Within PBEsol+DMFT, a (10-11)-oriented Mo2V3Nb2 surface (R-3m) (3.7 Å slab) is found to have a maximum long-time d-shell magnetic moment in the paramagnetic phase of 0.524 Bohr magnetons, a largest instantaneous d-electron local moment of 1.996 Bohr magnetons and a quasi-particle mass in units of the bare band mass of 1.369. A neutral Ti-on-Mo antisite defect in MoTiCN (P-3m1) (supercell size: 32 atoms, reference: pure elements) was studied in GGA-PBEsol, where its defect formation enthalpy ΔH_f equals -0.86 eV. Within BEEF-vdW, a (100)-oriented CrB-type TaB surface (9.8 Å slab) is found to have a work function of 4.45 eV. In experiments on TaB (Cmcm), the work function is 2.89 eV. An Ag-on-Mg substitution (12-fold site) in anticotunnite Mg2Si (sublattice concentration 1/16) was studied in HSE (remark: doubtful: it includes the strain energy of another functional's geometry), where its ΔE_sub equals 0.36 eV. ordered In0.375Ga0.625P0.875Sb0.125 (Pm) was studied in TPSSh, where its calculated width of the largest electronic gap close to E_F equals 0.206 eV and its calculated ε(lowest unoccupied) − ε(highest occupied) equals 0.206 eV. Within HISS, Co7Fe5 (P3m1) is found to have a maximum site-projected spin moment of 3.135 Bohr magnetons. Ni9Sc2Ba (R-3m) was studied in SOGGA (remark: doubtful: it includes the strain energy of another functional's geometry), where its formation energy from the elements equals -0.22 eV/atom. An Ag-on-Hf substitution (14-fold site) in AlHf3N (Cmcm) (sublattice concentration 1/18) was studied in HSE (remark: doubtful: it includes the strain energy of another functional's geometry), where its ΔE_sub equals 2.88 eV. Within GGA-PBEsol, a (11-20)-oriented Y3AsS2 surface (P-3m1) (3.9 Å slab) is found to have a work function of 2.91 eV. The (001) surface of AuIn (Cmcm) (8.5 Å film) was studied in HSE, where its calculated electronic band gap equals 0.00 eV. In experiments on bulk AuIn (phase not stated), the band gap is 0 eV (a metal, no gap). Within r²SCAN, a (10-10)-oriented SnTi6Sb2 surface (P-62m) (18.6 Å slab) is found to have a mean nearest-neighbour distance of 2.750 Å, a height difference between the highest and lowest nuclei in the film of 16.84 Å and a shortest nearest-neighbor distance of 2.652 Å. Within GGA-PBEsol, a (010)-oriented Pd5Te surface (C2/m) (4.0 Å slab) is found to have a surface energy per unit area of 1.65 J/m2. Within r²SCAN, Cr8Ru5 (R-3m) is found to have a formation energy from the elements of 0.27 eV/atom. InAuPd5Sb (Amm2) was studied in r²SCAN, where its calculated electronic band gap equals 0.00 eV. a (001)-oriented Sn2MgNa6 surface (C2/m) (9.2 Å slab) was studied in r²SCAN, where its electron affinity χ equals 2.61 eV. A thin film exposing the (110) face of Ir2WTi3 (around 9 Å thick, {110} surface in the parent cubic setting, substitutional Ni on the outermost Ir sites) was studied in r²SCAN, where its density of states within about 0.2 eV of the Fermi energy equals 0.910 states/eV per atom. Within vdW-DF-C09, ordered Li4Zn0.5Cd0.5N2 (P2/m) is found to have an effective mass of electrons of 0.61 m_0. Within GGA-PBEsol, a neutral Y-on-Pt antisite defect (site 2 of 5) in Pt8Y2P (Cm) (supercell size: 33 atoms) is found to have a density of states within about 0.4 eV of the Fermi energy of 0.501 states/eV per atom. An As-on-P substitution in Na2FrP (Pmmn) (sublattice concentration 1/8) was studied in r²SCAN, where its lattice constant a equals 4.992 Å, its length of lattice vector b equals 7.072 Å, its c equals 7.489 Å, its mean distance between the dopant and its 6 nearest neighbours equals 3.003 Å and its relative change in volume per atom equals 0.778 %. A Si-on-Al substitution (next to 8 Ir) in Al5PtIr4 (P4/mmm) (sublattice concentration 1/20) was studied in r²SCAN, where its ΔE_sub equals 1.24 eV. Within HSE, a Cl-on-Se substitution in SnHf4C2Se (P-6m2) (sublattice concentration 1/4) (remark: doubtful) is found to have a ΔE_sub of 0.98 eV. a (100)-oriented YSrSe2F surface (P4/nmm) (8.1 Å slab) was studied in r²SCAN, where its calculated smallest direct gap equals 1.199 eV. Within r²SCAN, a Mg-on-Ti substitution (12-fold site) in Ga2CuTi6 (P-62m) (sublattice concentration 1/18) is found to have a ΔE_sub of 0.41 eV. A Mo-on-Ge substitution (site 5 of 6) in GeS2 (Pc) (sublattice concentration 1/12) was studied in GGA-PBEsol (remark: doubtful: a label or description may not fit the structure that was computed), where its mean distance between the dopant and its 4 nearest neighbours equals 2.323 Å.